DFT results

When an O atom (of a hydroxyl; neighbours Ga at 1.92 Å (which has 5 O), In at 2.26 Å (6 O), In at 2.54 Å (6 O); H at 1.028 Å; 1.03 Å from the defect) at interstitial H (charge -1; as a hydroxyl; nearest metals Ga at 2.3 Å, Zn at 2.5 Å, Ga at 2.6 Å, In at 2.8 Å and In at 2.8 Å) in amorphous In-Ga-Zn-O (In:Ga:Zn = 3:2:1) is calculated with r2SCAN (remark: not checked against measurements; a learned potential made the glass; metals trap two of the electrons, and in HSE06 such forms are almost never as stable as charge +1; includes a lasting rearrangement of the glass; without the cell's charged background, about 0.2 eV higher per unit of positive charge; with the core hole its sign may differ), the initial-state O 1s binding energy relative to the average for oxygen in the defect-free film is 0.79 eV and the initial-state oxygen 1s core-electron binding energy minus that of the same atom without the defect is 0.39 eV. We ran HSE06-D3(BJ)//r²SCAN+rVV10 on the reaction CBr4(g) → CBr3* + Br* (dissociative adsorption; CBr3 goes to the P atom and Br to the In atom) at two top atoms that surface each other across a trough (bare In and bare P) on adsorbate-free InP(110) (periodic surface cell, 1.47 nm²) (remark: not checked against measurements; other bonds change too) and found that its reaction energy from separated reactants to product is -2.23 eV. When O<sub>N</sub>–As<sub>N</sub> in hexagonal GaN (charge +1, atom: As with 4 Ga at 2.25 to 2.27 Å, part of the defect) is calculated with PBEsol ΔSCF on r²SCAN geometries (remark: such values missed their lab check), the As 3d binding energy minus that of arsenic substituting for gallium in charge state +2 is -4.25 eV. When oxygen vacancy with 2 incorporated fluorine atoms near the interface of amorphous HfO<sub>2</sub> on amorphous InGaZnO<sub>4</sub> (z = 0.0 Å into amorphous HfO<sub>2</sub>, with z = 0 at interface 1) is calculated with HSE06 (remark: one site in one model; a metastable level; includes a wider rearrangement of the stack; this method missed its lab check), the thermodynamic charge-state transition energy (+2/+1) measured from the valence band top of amorphous InGaZnO<sub>4</sub> is 2.06 eV and the thermodynamic charge-state transition energy (+1/0) measured from the valence band top of amorphous InGaZnO<sub>4</sub> is 1.45 eV. When the gas-phase dissociative ionization e⁻ + Cu(acac)(N2) → Cu(acac) + N2⁺ + 2 e⁻ (acac: acetylacetonato) is calculated with r²SCAN-D4//ωB97X-D3(BJ) (remark: not checked against measurements), the minimum energy thermochemically required for the reaction at 0 K is 16.72 eV. We ran r2SCAN on F<sub>i</sub>–S<sub>O</sub> in α-quartz O<sub>2</sub>Si (charge 0, C1 symmetry, atom: the defect's F, with 1 Si as neighbours) and found that its on-site force constant along the stiffest axis (all other atoms fixed) is 36.0 eV/Å², its intermediate principal value of the onsite force-constant tensor Φ<sub>ii</sub> (all other atoms clamped) is 5.79 eV/Å² and its lowest eigenvalue of the single-atom Hessian (all other atoms frozen) is 4.75 eV/Å². We ran PBEsol on rescaled r²SCAN geometries on an unsupported (110) film with a thickness of 0.76 nm, made of NiSi<sub>2</sub> (Fm-3m, #225) (4 ML, T = 300 K, I ∥ [001]) (remark: not checked against measurements) and found that its width-normalised ballistic conductance for a chemical potential shift of -0.2 eV is 3.13 G₀/nm, its width-normalised ballistic conductance for a chemical potential shift of -0.1 eV is 4.05 G₀/nm, its width-normalised ballistic conductance for a chemical potential shift of +0.1 eV is 6.72 G₀/nm and its width-normalised ballistic conductance for a chemical potential shift of +0.2 eV is 6.95 G₀/nm. When inward C diffusion at Al-terminated θ-CuAl<sub>2</sub>(001) (C at 1.4 at./nm², from its strongest binding site on the surface to its strongest within 2.15 Å below it) is calculated with BEEF-vdW + harmonic transition-state theory on rescaled rev-vdW-DF2 geometries and vibrations (remark: not checked against measurements), the log10 of the rate coefficient in 1/s at 200 °C is -0.3, the log10 of the rate coefficient in 1/s at 300 °C is 2.0 and the log10 of the rate coefficient in 1/s at 400 °C is 3.7. We ran r2SCAN on an O atom (bonded to 2 Ga and 1 Zn; 3.07 Å from the defect) at interstitial H (charge +1; as a hydroxyl; nearest metals Ga at 2.4 Å, Zn at 2.5 Å, Zn at 2.6 Å, In at 2.9 Å and Zn at 2.9 Å) in amorphous InGaZnO<sub>4</sub> generated with a cooling rate of 270 K/ps (remark: such values missed their lab check; a learned potential made the glass; includes a lasting rearrangement of the glass) and found that its ¹⁷O NMR quadrupolar coupling parameter C_Q is 5.62 MHz and its asymmetry η<sub>Q</sub> of the quadrupole coupling tensor is 0.63. We ran PBEsol on N<sub>4</sub>Si<sub>3</sub> (P6<sub>3</sub>/m, #176) (isostructural with β-Si<sub>3</sub>N<sub>4</sub>, [2-1-13] tensile strain under uniaxial stress conditions) (remark: not checked against measurements; the crystal gives way abruptly) and found that its engineering tensile strain at peak stress is 17.5 %. We ran r²SCAN+rVV10 on wurtzite AlN with 8.33% Zn and 8.33% Si on the cation sublattice ((0001) film, biaxial strain ε = -3%, one Al<sub>40</sub>Zn<sub>4</sub>Si<sub>4</sub>N<sub>48</sub> quasirandom cell, no domain walls) (remark: not checked against measurements) and found that its elastic constant C<sub>11</sub> is 454 GPa, its elastic constant C<sub>12</sub> is 185 GPa, its elastic constant C<sub>13</sub> is 114 GPa, its elastic constant C<sub>33</sub> is 466 GPa and its elastic constant C<sub>44</sub> is 104 GPa. We ran r²SCAN with semicore states on an In atom (bonded to 6 O at 2.09 to 2.42 Å) in amorphous In-Ga-Zn-O (In:Ga:Zn = 4:2:3) (quenched sample no. 3, free of defects) (remark: such values missed their lab check, which had only other elements; a learned potential made the glass) and found that its ¹¹⁵In C_Q is 109 MHz. We ran rev-vdW-DF2 on an ordered monolayer of the carboxylic acid C19H38O2 (R-COOH → RCOO* + ½ H2, R = octadecyl) on clean Cu(111) (3.64 molecules per square nanometre, with 1 in the computational cell) and found that its tail gauche bond count is 0 per cell, its mean number of adsorbate–substrate bonds is 2 per molecule and its average O–Cu bond length (molecule–surface) is 2.00 angstrom. We ran ωB97M-V/SMD//B3LYP-D4 with 12 explicit outer waters plus a DLPNO-CCSD(T) correction found without them on the acid dissociation C<sub>3</sub>H<sub>8</sub>NO<sub>2</sub>S⁺ ⇌ C<sub>3</sub>H<sub>7</sub>NO<sub>2</sub>S + H⁺ in water (ligand, in any protonation state: L-cysteinate) (remark: the method's mean absolute error on like measurements is 1.0 log units) and found that its pK_a at 25 °C is 1.9. When c-[C(CH<sub>3</sub>)(O)CHCHCHCH]* → CH<sub>3</sub>C(O)CHCHCHCH* on Rh(211) is calculated with harmonic transition-state theory on rev-vdW-DF2 (remark: this method missed its lab check on barriers), the log10 k<sub>fwd</sub> (s⁻¹) at 200 °C is 5.2, the log10 k<sub>fwd</sub> (s⁻¹) at 300 °C is 6.6, the log10 k<sub>fwd</sub> (s⁻¹) at 400 °C is 7.6 and the log10 of the reverse rate coefficient in s⁻¹ at 300 °C is 2.5. We ran ωB97M(2)//PBE0-D3(BJ) on the gas-phase reaction [GaMe2(SH)]2 → 2 GaMe2(SH) (remark: not checked against measurements) and found that its ΔH<sub>diss</sub> at 298 K is 121.1 kJ/mol. When an O atom (bonded to 1 Ga and 3 Zn; 2.99 Å from the defect) at an O vacancy holding one H (charge +1; as H on metal; the missing O was bonded to 2 Ga and 2 Zn; nearest metals Ga at 1.8 Å, Ga at 2.3 Å, Zn at 2.3 Å, Zn at 2.5 Å and Zn at 3.2 Å) in amorphous In-Ga-Zn-O (In:Ga:Zn = 1:3:6) is calculated with HSE06 on r²SCAN geometries (remark: such values missed their lab check; a learned potential made the glass), the ¹⁷O NMR quadrupolar coupling parameter C_Q is -2.57 MHz. When an extra Zn atom in OSG (SiCOH) with a methyl group on every Si (+2 charge state, Fermi level at the middle of the gap, averaged over supercells using the most stable site in each) is calculated with PBEsol on r²SCAN geometries (remark: not checked against measurements; the glass is a bond-switching model), the solution energy relative to bulk Zn is 3.80 eV and the dissolution energy with respect to a free Zn atom is 2.21 eV. We ran LAK ΔSCF on r²SCAN geometries on a Ti atom (bonded to 3 N at 2.04 to 2.07 Å and 1 Hf at 2.87 Å; in the electrode's outer plane) in a stack of metal-insulator-metal stack of monoclinic (001) HfO<sub>2</sub> with (111) TiN electrodes (remark: atoms' shifts narrowly missed their lab check; one small model of the interface) and found that its Ti 2p3/2 BE (vs. E<sub>F</sub>, calibrated to one measured line) is 453.98 eV and its ΔBE (Ti 2p, vs. electrode-interior mean) is -1.10 eV. When the gas-phase ion-pair formation e⁻ + Ge(NH2)4 → Ge(NH2)3⁺ + NH2⁻ + e⁻ is calculated with PBE0-D3(BJ)//ωB97X-D3(BJ) (remark: not checked against measurements), the minimum energy thermochemically required for the reaction at 0 K is 9.15 eV. We ran r²SCAN+rVV10//rev-vdW-DF2 on atomic H adlayer on Si-terminated Mo<sub>5</sub>Si<sub>3</sub>(110) (cell cross-section 1.01 nm^2) (remark: not checked against measurements) and found that its average formation energy per adsorbate at a coverage of 1.0 nm⁻², relative to gas-phase H<sub>2</sub> is -0.61 eV, its average formation energy per adsorbate at a coverage of 4.0 nm⁻², relative to gas-phase H<sub>2</sub> is -0.50 eV, its average formation energy per adsorbate at a coverage of 6.0 nm⁻², relative to gas-phase H<sub>2</sub> is -0.41 eV, its average formation energy per adsorbate at a coverage of 8.0 nm⁻², relative to gas-phase H<sub>2</sub> is -0.36 eV, its average formation energy per adsorbate at a coverage of 9.9 nm⁻², relative to gas-phase H<sub>2</sub> is -0.31 eV and its average formation energy per adsorbate at a coverage of 11.9 nm⁻², relative to gas-phase H<sub>2</sub> is -0.27 eV. When the reaction O2* → 2 O* on Ru(0001) precovered with 1.3 chd per nm² (1.59 nm² cell, chd: 1,3-cyclohexadiene) is calculated with harmonic transition-state theory on RPBE//rev-vdW-DF2 (remark: the search may have missed a lower arrangement of the layer; the saddle is mainly another motion than the bond's breaking), the log10 of the reverse rate coefficient in s⁻¹ per surface site at 300 °C, for unit coverages of the reacting species is -18.1. When near-interface regular oxygen atom, a-HfO<sub>2</sub> on a-InGaZn<sub>4</sub>O<sub>7</sub> (1.8 Å into the amorphous HfO2 from interface 1, total charge +1, reaction: O-H → H on another O, sought towards the channel's middle) is calculated with r2SCAN (remark: one path at one site in one model; not checked against measurements), the forward energy barrier is 0.36 eV, the reverse reaction barrier is 0.34 eV and the ΔE = E<sub>final</sub> − E<sub>initial</sub> is 0.03 eV. When SiF<sub>2</sub> adsorbed on single-layer MoS<sub>2</sub> without a substrate (adsorbed without dissociation, 0.72/nm²) is calculated with HSE06-D3//r²SCAN+rVV10 (remark: not checked against measurements), the E<sub>ads</sub> (negative for stable adsorption) is -0.51 eV. When the elementary step MoO<sub>2</sub>(CH<sub>3</sub>)I* + * → MoO<sub>2</sub>I* + CH<sub>3</sub>* on Mo(110) is calculated with optB88-vdW//rev-vdW-DF2 (remark: this method puts whole depositions too far uphill; a bond is so stretched that an adsorbate may be little more than its pieces), the energy change of the surface reaction, each species adsorbed on its own is -0.58 eV. We ran r2SCAN on H<sub>i</sub>–H<sub>i</sub> in cubic O<sub>3</sub>Y<sub>2</sub> (Ia-3, #206) (in the q = 0 charge state) (remark: such values missed their lab check, which had only other elements) and found that its initial-state chemical shift of the yttrium 3d binding energy for one atom 1.0 Å from the centre of the defect, referenced to the perfect lattice is -0.01 eV, its initial-state chemical shift of the yttrium 3d binding energy for one atom 3.1 Å from the centre of the defect, referenced to the perfect lattice is -0.01 eV, its initial-state Y 3d core-level binding-energy shift relative to the perfect crystal (single atom 3.8 Å from the defect center, lower value of the 2 inequivalent sites at that distance) is -0.03 eV, its initial-state Y 3d core-level shift (CLS, binding-energy scale) from pristine bulk for one atom in the shell 3.8 Å from the defect center, higher in value of the shell's 2 site classes is 0.22 eV, its initial-state Y 3d core-level binding-energy shift relative to the perfect crystal (single atom 4.1 Å from the defect center, lower value of the 2 inequivalent sites at that distance) is -0.07 eV and its initial-state Y 3d core-level shift (CLS, binding-energy scale) from pristine bulk for one atom in the shell 4.1 Å from the defect center, higher in value of the shell's 2 site classes is 0.13 eV. We ran a collision-limit estimate on PBE0-D3(BJ) on the gas-phase reaction ZnMe(NMe2) → ZnMe + NMe2 (remark: not checked against measurements) and found that its log10 of an upper bound on the high-pressure rate constant in s⁻¹ at 200 °C is -11.7, its log10 of an upper bound on the high-pressure rate constant in s⁻¹ at 300 °C is -6.4 and its log10 of an upper bound on the high-pressure rate constant in s⁻¹ at 400 °C is -2.8. When N on O's site in wurtzite ZnO (P63mc) (charge +2, spin 1/2, about Cs symmetry, nucleus: O with 4 Zn at 1.96 to 1.99 Å, 3.28 Å from the atom with the most spin, mean of 2 alike) is calculated with PBEsol on HSE06 geometries (remark: this charge is never the stable one), the isotropic hyperfine parameter a for ¹⁷O is -9.77 MHz, the anisotropic part b of the ¹⁷O hyperfine interaction (A∥ = a<sub>iso</sub> + 2b) is -3.75 MHz, the ¹⁷O C<sub>Q</sub> is -0.70 MHz and the Voronoi spin population of the atom is 0.024 electrons. We ran HISS on a Si vacancy near the interface of HfO2/SiO2 on Si0.75Ge0.25(001) strained to Si (1.7 Å into the Si0.75Ge0.25 from interface 1, the upper (001) face of Si0.75Ge0.25 against SiO2, at a site bonded to 1 Ge + 3 Si, Fermi level at the VBM of Si0.75Ge0.25, against Si) (remark: one site in one model; a nearby site is lower; a lower state of another sort isn't counted; includes a wider rearrangement of the stack; not checked against measurements) and found that its E<sub>f</sub> (q = 0) is 3.71 eV. We ran harmonic transition-state theory on rev-vdW-DF2 on the reaction C<sub>2</sub>H<sub>5</sub>* → CH<sub>3</sub>* + CH<sub>2</sub>* on Al-terminated γ-TiAl(110) (remark: this method missed its lab check on barriers; a lower minimum than the products' lies just after the saddle) and found that its log10 of the reverse rate coefficient in s⁻¹ per surface site at 300 °C, for unit coverages of the reacting species is -0.1. We ran r2SCAN on a Zn atom (bonded to 4 O; 3.92 Å from the defect) at an O vacancy (charge +2; the missing O was bonded to 3 In and 1 Zn; nearest metals Zn at 1.9 Å, In at 2.3 Å, In at 2.4 Å, In at 2.6 Å and In at 3.4 Å) in amorphous In-Ga-Zn-O (In:Ga:Zn = 3:1:2) (remark: not checked against measurements; a learned potential made the glass; includes a lasting rearrangement of the glass; without the cell's charged background, about 0.2 eV higher per unit of positive charge; with the core hole its sign may differ) and found that its initial-state Zn 1s binding energy relative to the average for zinc in the defect-free film is 0.28 eV and its initial-state zinc 1s core-electron binding energy minus that of the same atom without the defect is -0.15 eV. We ran r²SCAN+rVV10 on Sr-site-substituted SrTiO<sub>3</sub> in the perovskite structure (4 Ca per 8 f.u.) (one quasi-random cell, (001) film clamped to the lattice of SrRuO3, space group Pm, pseudocubic axes a ≤ b) (remark: not checked against measurements; the perovskite cell's tilts and polarity may come from its cation order; for one orientation of the dopants) and found that its average cation–anion–cation bond angle between linked octahedra is 161.0 deg.